DFT results

Task: estimate the HISS result for interstitial oxygen in amorphous indium gallium zinc oxide (In:Ga:Zn = 2:1:1) (at a site where it rests at charge 0 as a peroxide ion, with O bonded to In at 2.25 Å, In at 2.27 Å, In at 2.28 Å, and O bonded to In at 2.15 Å, In at 2.59 Å) (remark: a learned potential made the glass; not checked against measurements, and a related check on crystals missed; a single hole may be bound too weakly; one site in one model; a lower form of another sort isn't counted).
Answer: U_eff -0.10 eV

Task: estimate the HISS result for interstitial C near the interface of SiO₂ on the polar faces of 4H-SiC (0.5 Å into the 4H-SiC from interface 1, the Si face, (0001), of 4H-SiC against SiO2, bonded to 2 C + 1 Si at charge +2, bonded to 1 C + 3 Si at charge -2) (remark: one site in one model; a lower state of another sort isn't counted; its depth differs with its charge; the same calculation in HSE06 missed its lab check).
Answer: U_eff (q = -1) 0.95 eV

Q: What does HISS give for the O-site N dopant in a-Ga₂O₃ (at an O site originally bonded to Ga at 1.83 Å, Ga at 1.90 Å, Ga at 1.93 Å) (remark: a learned potential made the glass; not checked against measurements, and a related check on crystals missed; a single hole may be bound too weakly; one site in one model)?
A: The U_eff is 0.51 eV.

Q: What does HSE give for oxygen vacancy (V_O) close to the interface between amorphous Al₂O₃ and amorphous InGa₃Zn₂O₈ (3.0 Å into the amorphous Al2O3 from interface 1, at a site bonded to 3 Al) (remark: one site in one model; a nearby site is lower; a lower state of another sort isn't counted; a lower structure may be missing; this method missed its lab check)?
A: The U_eff (q = +1) is -0.39 eV.

Task: estimate the HSE06 (relaxed in HSE06) result for the nitrogen-on-oxygen substitutional defect in amorphous indium-gallium-zinc oxide (In:Ga:Zn molar ratio of 10:1:1) (at an O site originally bonded to In at 2.09 Å, In at 2.15 Å, In at 2.18 Å) (remark: a learned potential made the glass; not checked against measurements, and a related check on crystals missed; one site in one model).
Answer: U_eff 0.33 eV

Task: estimate the r²SCAN result for O interstitial near the amorphous HfO₂/amorphous InGaZn₄O₇ interface (1.2 Å into the amorphous HfO2 from interface 1, bonded to 2 O at charge +2, bonded to 2 Hf + 1 Zn at charge -2) (remark: one site in one model; the defect moves or rebonds away from this site; its depth differs with its charge; the same calculation in HSE06 missed its lab check).
Answer: U_eff (q = +1) -0.83 eV

Q: What does r²SCAN give for interstitial oxygen in amorphous indium gallium oxide (In:Ga = 2:1) (at a site where it rests at charge 0 as a peroxide ion, with O bonded to In at 2.18 Å, In at 2.23 Å, In at 2.26 Å, and O bonded to In at 2.17 Å, In at 2.43 Å, In at 2.56 Å) (remark: a learned potential made the glass; not checked against measurements, and a related check on crystals missed; a single hole may be bound too weakly; one site in one model)?
A: The U_eff is -0.57 eV.

Task: estimate the HISS result for S on O's site near the interface of amorphous Al2O3 on monolayer MoS2 (1.0 Å into the amorphous Al2O3 from interface 1, at a site bonded to 3 Al) (remark: one site in one model; includes a wider rearrangement of the stack; not converged with the cell's size; the same calculation in HSE06 missed its lab check).
Answer: U_eff (q = +1) -0.47 eV

Task: estimate the HISS result for O_i in a-InGaZnO₄ (at a site where it rests at charge 0 as a peroxide ion, with O bonded to Ga at 1.86 Å, Ga at 2.25 Å, and O bonded to Zn at 1.92 Å) (remark: a learned potential made the glass; not checked against measurements, and a related check on crystals missed; a single hole may be bound too weakly; one site in one model; includes a lasting rearrangement of the glass).
Answer: U_eff -0.20 eV

Task: estimate the HSE result for an N vacancy near the interface of Si3N4 on the polar faces of Al0.25Ga0.75N (1.8 Å into the amorphous Si3N4 from interface 2, the N face, (000-1), of Al0.25Ga0.75N against Si3N4, at a site bonded to 3 Si) (remark: one site in one model; the carrier is trapped on other atoms nearby; this method missed its lab check).
Answer: U_eff (q = +1) 1.32 eV and U_eff (q = 0) -1.44 eV

Q: What does TASK give for oxygen vacancy (V_O) close to the interface between amorphous HfO₂ and amorphous InGa₃Zn₂O₈ (5.0 Å into the amorphous InGa3Zn2O8 from interface 2, at a site bonded to 2 Ga + 1 In) (remark: one site in one model; a nearby site is lower; a lower state of another sort isn't counted; includes a wider rearrangement of the stack; not converged with the cell's size; a lower structure may be missing; the same calculation in HSE06 missed its lab check)?
A: The U_eff (q = +1) is -1.86 eV.

Task: estimate the HISS result for a Si dangling bond (backed by two Si and one O) near the interface of SiO2 on Si(001) under 1.5% biaxial compression (0.8 Å into the Si from interface 2) (remark: one site in one model; the same calculation in HSE06 failed its lab check).
Answer: U_eff (q = 0) 0.98 eV